Computed values

compound & space group & method & remark & result \\
\hline
Ca3BAsO3 & No. 194 & DFT-PBEsol & - & direction-averaged hole mass mh (harmonic mean) 0.714 m_e; modulus of rigidity (Hill average) 45.99 GPa; E_VRH 112.6 GPa; elastic stiffness coefficient c11 161.1 GPa; elastic stiffness coefficient c12 43.35 GPa \\
FrCdCl3 & P63/mmc & rev-vdW-DF2 & doubtful & direction-averaged hole mass mh (harmonic mean) 1.454 m_e \\
MgZnHg4S5Se & No. 8 & DFT-r2SCAN & - & direction-averaged hole mass mh (harmonic mean) 0.207 m_e; ω_max(Γ) of the simulation cell 348.6 cm-1; mixing energy relative to MgZn5S5Se and MgHg5S5Se in the Cm structure 3.148 meV atom⁻¹ \\
MgGa2PbN4 & No. 121 & TM & - & direction-averaged hole mass mh (harmonic mean) 0.234 m_e \\
Cd2Zn2SeTe3 & P3m1 & r2SCAN+rVV10 & - & direction-averaged hole mass mh (harmonic mean) 0.245 m_e \\
Fr2AsIBr4 & No. 107 & MS0 & - & direction-averaged hole mass mh (harmonic mean) 2.419 m_e \\
HfTa2WO10 & No. 99 & r2SCAN+rVV10 & doubtful & direction-averaged hole mass mh (harmonic mean) 0.595 m_e \\
ordered Mg0.75Hg0.25S & No. 65 & AK13 & doubtful & direction-averaged hole mass mh (harmonic mean) 0.615 m_e \\